Computed values

| Formula | Symmetry | System | Theory | Remark | Result |
|---|---|---|---|---|---|
| GeMgO2(001) slab | Pnma | slab thickness = 10.1 Å | LDA | - | conduction band minimum below the vacuum level 3.92 eV |
| ZnPS3 | C2/m | - | LDA | - | hole conductivity effective mass (directional harmonic mean) 0.620 m0 |
| LaSbTe | P4/nmm | - | optB88-vdW | doubtful | density of states within about 0.4 eV of the Fermi energy 0.226 states/eV per atom |
| Zn2SSe | R3m | - | r²SCAN | - | computed band gap 1.89 eV |